Simulation summary

A neutral Mo vacancy (site 3 of 3) in WMo3S6Te2 [Pm] (24-atom cell) was studied in GW (G₀W₀@r²SCAN), where its calculated widest DOS gap near the Fermi level E_F equals 0.801 eV and its calculated gap between the highest occupied and lowest unoccupied levels equals 0.801 eV.
A neutral interstitial Cu atom (Cu_i) in Cs2NaAsBr6 [Fm-3m] (30-atom host supercell) was studied in DSH (remark: doubtful), where its calculated widest DOS gap near the Fermi level E_F equals 3.219 eV.
NaMnO4 [P21/c] was studied in HSE06 hybrid DFT, where its calculated widest DOS gap near the Fermi level E_F equals 3.445 eV and its calculated gap between the highest occupied and lowest unoccupied levels equals 3.445 eV.
Within DD-RSH-CAM, Na2LiRhCl6 (sodium lithium rhodium chloride) [R3] is found to have a calculated widest DOS gap near the Fermi level E_F of 6.354 eV and a calculated gap between the highest occupied and lowest unoccupied levels of 6.354 eV.
Within rev-vdW-DF2, B substituting for Al (B_Al) (site 3 of 3) in In2Ga2Al3N7 (indium gallium aluminum nitride) [Cm] (substitution level 1/6) is found to have a calculated widest DOS gap near the Fermi level E_F of 1.424 eV and a calculated gap between the highest occupied and lowest unoccupied levels of 1.424 eV.
V substituting for Cd (site 3 of 4) in Cd4Hg3Te7 [C2] (1 in 8) was studied in r²SCAN0, where its calculated widest DOS gap near the Fermi level E_F equals 1.253 eV, its calculated gap between the highest occupied and lowest unoccupied levels equals 1.253 eV, its net μ_spin per cell equals 3 μB and its largest atomic spin magnetic moment equals 2.713 μB.
Ca2LaNbO6 (calcium lanthanum niobium oxide) [R3] was studied in HSE06 hybrid DFT, where its calculated widest DOS gap near the Fermi level E_F equals 5.346 eV and its calculated gap between the highest occupied and lowest unoccupied levels equals 5.346 eV.
Within HSE06 hybrid DFT, W substituting for Mo (site 1 of 2) in Mg3MoO6 [R-3] (1 in 4) is found to have a calculated widest DOS gap near the Fermi level E_F of 3.929 eV and a calculated gap between the highest occupied and lowest unoccupied levels of 3.929 eV.
Within HSE12, Rb9BaCu2Sb4 (rubidium barium copper antimonide) [P1] (two widely spaced dopants) (remark: doubtful: the moment doesn't fit the electron count, so bands are partly filled on this k-mesh) is found to have a calculated widest DOS gap near the Fermi level E_F of 0.684 eV, a calculated gap between the highest occupied and lowest unoccupied levels of 0.000 eV, a net μ_spin per cell of 1.75 μB and a largest atomic spin magnetic moment of 0.105 μB.
Within HSE06 hybrid DFT, Se substituting for S (Se_S) in Hg3STe2 [C2] (x_Se = 11.1%) is found to have a calculated widest DOS gap near the Fermi level E_F of 1.587 eV and a calculated gap between the highest occupied and lowest unoccupied levels of 1.587 eV.
A neutral Sc vacancy (V_Sc) (site 5 of 6) in YSc6GaN8 (yttrium scandium gallium nitride) [Pmm2] (32-atom host supercell) was studied in HISS (remark: doubtful: the moment doesn't fit the electron count, so bands are partly filled on this k-mesh), where its calculated widest DOS gap near the Fermi level E_F equals 0.319 eV, its calculated gap between the highest occupied and lowest unoccupied levels equals 0.000 eV, its net μ_spin per cell equals 2.25 μB and its largest atomic spin magnetic moment equals 0.695 μB.
Co substituting for As (Co_As) (3-fold site) in As2Se3 [C2/m] (substitution level 1/12) was studied in BEEF-vdW, where its calculated widest DOS gap near the Fermi level E_F equals 0.434 eV and its calculated gap between the highest occupied and lowest unoccupied levels equals 0.434 eV. Experiment gives undoped As2Se3 (amorphous) an optical gap of 1.76 eV (Tauc plot).